{"compound": "gaseous TaH2Cl3⁻", "system": "doublet, anion of: trichlorodihydridotantalum", "method": "ωB97X-D3(BJ)", "∠(Cl–Ta–H)_max [°]": 121, "bond angle ∠(H–Ta–H) [°]": 119}
{"compound": "gaseous TaHCl4", "system": "name: tetrachlorohydridotantalum", "method": "ωB97X-D3(BJ)", "∠(Cl–Ta–H)_max [°]": 119}